DFT results

According to ωB97M-V//ωB97X-D3(BJ), the reaction Cr(CO)2(g) → Cr(CO)(g) + CO(g) (remark: not checked against measurements; spin-contaminated) has a bond dissociation energy D_0 of 0.45 eV.

According to ωB97M-V//ωB97X-D3(BJ), electron-impact dissociative attachment of MoF4Cl gas forming MoF4 and Cl⁻ (remark: not checked against measurements) has a 0 K thermochemical threshold energy of -1.02 eV.

According to HSE06 on r²SCAN+rVV10 geometries, a 180° domain wall on the (100) plane of Pca2_1 HfO2 (with the tetragonal pattern kept and the polar layers in register, at -1% biaxial strain across the polar axis) (remark: not checked against measurements) has a theoretical band gap E_g (of a single domain, on the supercell's k-mesh) of 6.12 eV, a theoretical band gap E_g (with the walls, on the supercell's k-mesh) of 5.96 eV, a valence-band offset relative to a single domain of 0.08 eV and an E_c − E_c(single domain) of -0.08 eV.

According to r²SCAN+rVV10//rev-vdW-DF2, C–F bond cleavage in chemisorbed CF, leaving C and F adatoms on Co(0001) (remark: not checked against measurements) has a Δ_rE for separately adsorbed species of -0.42 eV.

According to ωB97M-V//ωB97X-D3(BJ), ClF⁺ formation from gaseous ClF2⁺ by neutral loss of F (remark: not checked against measurements) has a D(0 K) of 2.55 eV.

At the r²SCAN+rVV10 level, NF3 adsorbed on the clean AlN(10-10) surface (coverage 1.08 per nm², intact) (remark: not checked against measurements; at best metastable, as a reacted form is lower in r2SCAN+rVV10) shows an adsorption energy (negative if bound) of -0.54 eV.

At the r²SCAN-D4//ωB97X-D3(BJ) level, the gas-phase dissociative ionization e⁻ + Zr(NCO)(OMe)3 → Zr(OMe)3⁺ + NCO + 2 e⁻ (remark: not checked against measurements) shows a 0 K thermochemical threshold energy of 10.97 eV.

At the RPBE//r²SCAN+rVV10 level, the reaction Bi (second layer) + Si (top layer) → Bi (top layer) + Si (second layer) (direct exchange between the top two layers; the two bonded atoms swap places directly, with no adatom or vacancy to help) on clean Si(001)-2×1, strained by −3.0% in its plane (2.22 nm² cell) (remark: not checked against measurements) shows a transition-state energy relative to an intermediate of 0.49 eV and an activation energy of the reverse reaction of 1.72 eV.

At the r²SCAN+rVV10 level, a near-interface dangling-bond defect on a Si atom bonded to three C atoms, in SiO2 on the polar (0001)/(000-1) surfaces of 4H-SiC (0.8 Å into the 4H-SiC from interface 1, the Si face, (0001), of 4H-SiC against SiO2, total charge 0, reaction: Si-H + NH3 → Si-NH2 + H2) (remark: one path at one site in one model; the bonds that change differ from those named; a higher saddle may be missing; not checked against measurements) shows an E_a,fwd of 1.82 eV and a reverse reaction barrier of 1.72 eV.

According to r²SCAN, a vacancy of O next to a vacancy of Sr in tetragonal SrTiO3 [I4/mcm] (charge 0, on the O site with 2 Ti at 1.96 Å and 4 Sr at 2.67 to 2.85 Å) has an O Bader charge (mean of 3 atoms, 3.5 Å from defect centre) of -1.32 e, an O Bader charge (mean of 4 atoms, 3.7 Å from defect centre) of -1.25 e, an O Bader charge (mean of 2 atoms, 4.2 Å from defect centre) of -1.24 e, a Bader charge of one Sr atom 4.3 Å from the defect center of 1.62 e and a Bader charge of one O atom 6.1 Å from the defect center of -1.29 e.

According to transition-state theory on r²SCAN+rVV10, bis(ethylcyclopentadienyl)ruthenium adsorbed on a full inhibitor layer of trimethoxy(phenyl)silane (bound by SiPh(OMe)3 → SiC8H11O2* + CH3O*; 1.1 per nm²), less one molecule per cell, on pristine (100) surface of TiN (1.78 nm² cell, gas at 10 Pa) (remark: not checked against measurements; with estimated vibrations) has a log10 of the equilibrium fractional coverage by the intact molecule at 250 °C, ignoring reactions of -3.0.

At the r²SCAN+rVV10 level, C2H4 adsorbed on Si(110), with one H on each top Si atom (coverage 0.80 per nm², intact) (remark: at best metastable, as a reacted form is lower in r2SCAN+rVV10) shows a minimum nonbonded C(ads)···Si(surf) distance of 3.80 Å, a largest-magnitude change in C-H bond length on adsorption (signed) of 0.001 Å and a largest adsorption-induced change in C-C bond length of 0.000 Å.